tetragonal GdAgTe2 (P-42_1m, #113) by r²SCAN, with PBEsol's ε∞ → static εr 20.7
monoclinic Zn4O(AsO4)2 (P2_1/c, #14) by r²SCANh → static εr 10.6